DFT results

Crystal & Symmetry & Case & Theory & Remark & γ$_{surf}$ [J m-2] & experiment \\
\hline
GaAlP2 & P3m1 & (11-20) surface, 5.7 Å film & DFT (PBEsol) & doubtful: it includes the strain energy of another functional's geometry & 0.90 & - \\
AlBN2 & Cm & (010) surface, 5.4 Å film & SevenNet-0 (machine-learned potential) & - & 1.39 & - \\
sapphire (Al$_2$O$_3$) & - & (10$\bar{1}$1)-oriented surface, 6.0 Å thin film & rigid-ion Morse (force field) & - & 2.23 & Al2O3 (R-3c): mean surface energy 1 J/m² (from equilibrium with liquid nickel, sessile drop) \\
ordered W$_{0.5}$Mo$_{0.5}$Si$_2$ (100) surface & C2/m & 7.9 Å thin film & DFT (PBE) & - & 2.36 & - \\
zinc-blende CdSe & F-43m & (110) surface, 12.9 Å film & PBEsol+D3(BJ) & doubtful: it includes the strain energy of another functional's geometry & 0.56 & - \\
SbPbAsO$_6$ (11$\bar{2}$0) surface & P312 & 5.2 Å thin film & DFT (PBE) & - & 0.53 & - \\
Hf$_6$CN$_5$ (100) surface & C2/m & 13.5 Å thin film & PET-OMat-S (machine-learned potential) & - & 1.03 & - \\
CuPt-ordered In$_{0.5}$Ga$_{0.5}$Sb (11$\bar{2}$0) surface & - & 6.7 Å thin film & DFT-LDA & doubtful: it includes the strain energy of another functional's geometry & 0.57 & - \\
PdNiSi (11$\bar{2}$0) surface & P3m1 & 7.9 Å thin film & SevenNet-0 (machine-learned potential) & - & 1.09 & - \\
CdPbSSe (11$\bar{2}$0) surface & R3m & 8.2 Å thin film & DFT (PBEsol) & - & 0.38 & - \\
ordered GaP$_{0.5}$Sb$_{0.5}$ (11$\bar{2}$0) surface & P3m1 & 6.1 Å thin film & DFT (PBE) & doubtful: it includes the strain energy of another functional's geometry & 0.42 & - \\
YPtGa (10$\bar{1}$0) surface & P$\bar{6}$2m & 18.9 Å thin film & SevenNet-l3i5 (machine-learned potential) & - & 1.12 & - \\
RuIrCo (11$\bar{2}$0) surface & P3m1 & 6.6 Å thin film & DFT-LDA & - & 3.30 & - \\
K2S & Fm-3m & (111) surface, 4.2 Å film & TPSS & doubtful: it includes the strain energy of another functional's geometry & 0.15 & - \\
InGa$_2$P$_3$ (110) surface & Cmc2$_1$ & 11.7 Å thin film & DFT (PBE) & - & 0.57 & - \\
PdAg$_2$ (100) surface & C2/m & 6.9 Å thin film & DFT (PBE) & doubtful: it includes the strain energy of another functional's geometry & 1.01 & - \\
ScAlO$_3$ (11$\bar{2}$0) surface & R3c & 7.6 Å thin film & r2SCAN meta-GGA & - & 1.70 & - \\
Cd5SeTe4 & R3m & (010) surface, 9.3 Å film & SevenNet-0 (machine-learned potential) & - & 0.16 & - \\
CdHgSSe & R3m & (11-20) surface, 4.2 Å film & DFT (PBEsol) & - & 0.24 & - \\
MnPtTe$_2$ (10$\bar{1}$0) surface & P$\bar{3}$m1 & 7.4 Å thin film & DFT (PBE) & - & 0.22 & - \\
NiAs-type FeTe (11$\bar{2}$0) surface & - & 8.0 Å thin film & DFT (PBEsol) & - & 0.95 & - \\
CoPtNi & P3m1 & (11-20) surface, 3.9 Å film & MACE-MPA-0 (machine-learned potential) & - & 2.08 & - \\
rocksalt PbSe (001) surface & - & 9.3 Å thin film & PET-OMat-S (machine-learned potential) & - & 0.21 & - \\
wurtzite MgO & P63mc & (11-20) surface, 9.9 Å film & MACE-MPA-0+D3(BJ) (machine-learned potential) & - & 1.71 & MgO (Fm-3m): mean surface energy 1 J/m² (298 K) \\